Si-site Ni at a perfect (undissociated) screw dislocation in cubic Si [Fd-3m] (Burgers vector 1/2⟨110⟩, line along ⟨110⟩, core structure: glide set, reconstructed with a double period, one defect per 15.4 Å of line) was studied in r²SCAN, where its distance between Ni and its closest neighboring atom at the core, charge 0 equals 2.27 Å, its Löwdin charge on Ni at the dislocation core in charge state 0 equals 0.48 e, its distance from the dislocation core center to the most stable site, q = 0 equals 2.7 Å and its ΔV/V (Voronoi) of its most favorable site in the clean core (q = 0) equals 4.8 %.